DFT results

With HSE06+D3, we obtain for TeAsI (No. 5) an average volume per atom of 33.3 Å³ per atom.
Calculations on MgNi<sub>2</sub> (No. 227) with LDA yield a density of electronic states g(E) within roughly 0.2 eV on either side of the Fermi level of 0.910 states/eV per atom, a VRH shear modulus G of 77.03 GPa, a modulus of elasticity (Hill average) of 197.4 GPa, an elastic constant C<sub>11</sub> of 232.0 GPa, an elastic constant C<sub>12</sub> of 109.7 GPa and an elastic constant C<sub>44</sub> of 89.87 GPa.
With GGA-PBEsol, we obtain for AgCdPS<sub>4</sub> (No. 82) an average volume per atom of 23.4 Å³ per atom.
Calculations on K<sub>4</sub>CdCl<sub>6</sub> (tetrapotassium cadmium hexachloride) (No. 167) (+3% biaxial strain parallel to (0001), zero out-of-plane strain) with HSE yield an average nearest-neighbor distance ⟨d<sub>NN</sub>⟩ of 2.884 angstrom, a shortest bond length from Cd to its first coordination sphere of 2.670 angstrom and a maximum first-shell bond length around cadmium of 2.670 angstrom.
With r²SCAN, we obtain for MgZn5Se2Te4 (P3m1) (+1.2% biaxial strain in the (0001) plane) a m<sub>h</sub>* (harmonic average over directions) of 0.343 m_e, an E<sub>strained</sub> − E<sub>unstrained</sub> of 2.322 meV/atom and a direction-averaged in-plane stress σ<sub>ip</sub> (positive for tension) of 1.181 GPa.
Calculations on IrAl<sub>2</sub> (No. 225) (uniaxial strain ∥ [111]: -1%) with LDA yield an average volume per atom of 16.3 Å³ per atom.
Calculations on GdF3 (P63/m) with HSE yield a largest local spin magnetic moment μ<sub>spin</sub> of 6.845 μ_B.
With mBEEF, we obtain for Sr2Zn3Ga4Pb (P-4m2) (+1.6% uniaxial strain along [110], other dimensions held) a density of electronic states g(E) within roughly 0.2 eV on either side of the Fermi level of 0.330 states/eV per atom.
Calculations on Zn<sub>4</sub>HgSeTe<sub>4</sub> (No. 1) ((001) biaxial strain, ε = +1.6%) with r2SCAN0 yield a theoretical bandgap of 2.33 eV.
Calculations on Gd<sub>3</sub>TiO (No. 115) (lattice parameters set to Gd<sub>3</sub>ZrO values) with HSE (remark: doubtful) yield a net spin moment of 0.00 μ_B/atom.
With r²SCAN, we obtain for Fe<sub>5</sub>CoAl<sub>2</sub> (No. 55) (lattice parameters set to Fe<sub>5</sub>CoGa<sub>2</sub> values) a net spin moment of 1.75 μ_B/atom.
Calculations on Ti<sub>2</sub>Ni<sub>6</sub>B (No. 225) with LDA (remark: doubtful: it includes the strain energy of another functional's geometry) yield a formation enthalpy of -0.38 eV atom⁻¹.
Calculations on Mn<sub>2</sub>Ga<sub>3</sub> (No. 164) with GGA-PBEsol yield a formation enthalpy of -0.10 eV atom⁻¹.
With HSE12, we obtain for Mg<sub>3</sub>Hg<sub>4</sub>Se<sub>7</sub> (No. 160) an average electron effective mass of 0.09 m_e.
With HSE, we obtain for Hg<sub>5</sub>ZnSe<sub>3</sub>Te<sub>3</sub> (No. 156) a theoretical bandgap of 0.00 eV.
Calculations on Li<sub>2</sub>PbSn (No. 216) with GGA-PBEsol yield a density of electronic states g(E) within roughly 0.2 eV on either side of the Fermi level of 0.366 states/eV per atom and an avg. Fermi velocity v<sub>F</sub> of 6.236 10⁵ m/s.
Calculations on wurtzite mercury(II) telluride (No. 186) with PET-OMAD-S (machine-learned potential) yield a formation enthalpy of -0.13 eV atom⁻¹. Experimentally, HgTe (cubic, F-43m) has a formation enthalpy of -32.2 kJ/mol (298 K).
With r²SCAN, we obtain for Al8P5As3 (Amm2) (Amm2 order with 38% unlike pairs) an average volume per atom of 21.4 Å³ per atom.
Calculations on Mn4Si7 (P-4c2) (+0.8% uniaxial strain along [001]) with GGA-PBEsol (remark: doubtful) yield a mean electronic dielectric constant ε<sub>∞</sub> of 26.56 and a n<sub>∞</sub> (orientational average) of 5.154.
Calculations on ordered SrSn<sub>0.75</sub>Si<sub>0.25</sub> (No. 25) (uniaxial strain ∥ [001]: -1.5%) with LDA yield a density of electronic states g(E) within roughly 0.2 eV on either side of the Fermi level of 0.417 states/eV per atom, an E<sub>strained</sub> − E<sub>unstrained</sub> of 1.382 meV/atom and an axial stress under uniaxial loading (tensile positive) of -1.053 GPa.
Calculations on K<sub>5</sub>AuBi<sub>2</sub> (No. 166) with GGA-PBEsol yield a formation enthalpy of -0.40 eV atom⁻¹.
With r2SCAN+rVV10, we obtain for B2 FeCo a net spin moment of 2.40 μ_B/atom. Experiment gives it a saturation moment per atom of 2.4 μB (nearly complete atomic order).
Calculations on ordered Mg<sub>0.25</sub>Hg<sub>0.75</sub>Se (No. 12) with PET-OMAD-S (machine-learned potential) yield an average volume per atom of 23.2 Å³ per atom.
With BEEF-vdW, we obtain for IrAsO<sub>4</sub> (No. 15) a density of electronic states g(E) within roughly 0.4 eV on either side of the Fermi level of 0.448 states/eV per atom.